Au2Al2Se3S (P1); r2SCAN; E_form: -0.65 eV per atom
AlGa2Ir3Rh3Sc3 (Imm2); r2SCAN+SOC; D(E) averaged from about 0.4 eV below to about 0.4 eV above EF: 0.218 states/eV per atom; alloy formation enthalpy from the F-43m parent compounds ScIrRhGa and ScIrRhAl: -0.923 meV per atom
B2Nb4SnTe (P-6m2); MS-PBEl; V/N: 16.4 Å³/atom
BaSrPtBr (P21/m), on the lattice of BaSrPtI; HSE06; minimum optical phonon frequency ω_min at the Γ point (imaginary modes negative): 22.92 cm⁻¹
Mo2O8Zr (C2/m), strained +1.12% in shear between [100] and [010]; r2SCAN+D3(BJ); minimum optical phonon frequency ω_min at the Γ point (imaginary modes negative): 70.70 cm⁻¹
Ca2CdO6Te (R3); HSE06; V/N: 13.2 Å³/atom
ordered HgSe0.75Te0.25 (R3m), ε_biax = +2.4% in the (11-20) plane; r2SCAN; V/N: 31.7 Å³/atom
CdAsP (P3m1); vdW-DF3-opt2; computed bandgap energy: 0.00 eV